| formula | symmetry | system | method | formation energy [eV per atom] |
|---|---|---|---|---|
| B1 Ti3 | Pmn2_1 | - | r2SCAN | -0.4 |
| MgSbTe3 | C2/m | no spin | r2SCAN+rVV10 | -0.4 |
| C2 Mn1 Ti3 | P6_3/mmc | - | r2SCAN | -0.7 |
| Al1 Bi1 Mn1 Sc2 | Cmcm | - | r2SCAN+rVV10 | -0.5 |
| Pa2AlC2 | I4/mmm | - | r2SCAN | -0.5 |
| Nb5 Se4 | I4/m | - | r2SCAN+rVV10 | -0.8 |
| Ga2 N3 Sc1 | P3m1 | no spin | r2SCAN | -0.8 |
| Fe2GaAl | Pmmm | - | r2SCAN | -0.1 |
| NiPd6Cu7 | R-3 | - | r2SCAN | -0.1 |
| Mn2 N5 Ti3 | P4/mmm | - | r2SCAN | -1.4 |
| Ba1 Bi2 Si1 | P4/mmm | - | r2SCAN | -0.3 |
| Au5 S4 Sb1 | P-1 | - | r2SCAN+rVV10 | -0.1 |
| Al4 Fe1 Mn3 | P4/mmm | - | r2SCAN | -0.3 |
| K2 O1 Pr2 Sb2 | I4/mmm | - | r2SCAN | -1.6 |
| K2Cd4MnO4(ClO4)(OH)8 | P1 | - | r2SCAN | -1.1 |
| MgMoO | P21/m | no spin | r2SCAN | -1.8 |